- Ga$_{5}$PAsSb$_{3}$ in R3m, #160: HSE06 hybrid DFT E$_{form}$ -0.29 eV/atom
- Cu$_{2}$GeTe$_{3}$ in P31m, #157: r2SCAN meta-GGA electronic DOS in a window of about ±0.4 eV centered on the Fermi energy 0.454 states/eV per atom
- Ti$_{3}$TaIn$_{2}$ in P4/mmm, #123, at p = 7.5 GPa: SCAN+rVV10 average volume per atom 17.2 Å³/atom
- SrMgPd$_{2}$Ga in I$\bar{4}$m2, #119: PET-OMAD-S (machine-learned potential) G$_{H}$ 23.57 GPa, isotropic Young's modulus in the Voigt–Reuss–Hill (VRH) scheme 63.77 GPa, elastic stiffness coefficient c$_{11}$ 94.28 GPa, elastic stiffness coefficient c$_{12}$ 53.66 GPa, elastic stiffness coefficient c$_{13}$ 61.83 GPa, elastic stiffness coefficient c$_{33}$ 112.8 GPa
- Zn$_{2}$SnSiSbP$_{3}$ in P1, #1: r2SCAN meta-GGA average volume per atom 22.6 Å³/atom
- GaAl3P3Sb in Cm, -3% uniaxial strain along [010], other dimensions held: DFT (PBEsol) (remark: without LO-TO splitting) maximum zone-center phonon frequency (no LO-TO splitting) 434 1/cm
- InB$_{4}$P$_{5}$ in Imm2, #44: DFT-LDA E$_{form}$ -0.20 eV/atom
- InGa2AlN2As2 in Pm, at 4 GPa: PBEsol+D3(BJ) calculated band gap 0.00 eV
- α′-Ag3In in Pm-3m, +0.5% uniaxial strain along [111]: HISS (remark: doubtful: the k-mesh, or the interpolation on it, may be too coarse) elastic strain energy 0.198 meV atom⁻¹, applied uniaxial stress (σ > 0 for tension) 0.666 GPa
- Cs$_{4}$Rb$_{2}$OTe$_{2}$ in C2/m, #12: DFT (PBEsol) E$_{form}$ -1.05 eV/atom
- TaSi$_{2}$C$_{3}$ in P3m1, #156, under uniaxial strain of +2% in the [0001] direction: DFT (PBEsol) lowest q = 0 optical phonon frequency ν$_{opt}$ (minus sign if imaginary) 83.56 1/cm
- NbAu4 in I4/m, -1.6% uniaxial strain along [001]: HSE06 hybrid DFT average volume per atom 17.2 Å³/atom